Computed values

r²SCAN ΔSCF gives Os(Cd) in zinc blende cadmium(II) telluride (F-43m, #216) (charge +2, atom: Te with 1 Os at 2.55 Å and 3 Cd at 2.99 Å, 2.6 Å from the defect) (remark: such values missed their lab check, which had only other elements) a Te 3d core-level binding energy shift from the defect-free crystal of 0.98 eV, an initial-state term of ΔE_B(Te 3d) (defective minus perfect crystal) of 1.19 eV and a core-hole screening component of the tellurium 3d XPS chemical shift vs. the defect-free crystal of -0.21 eV.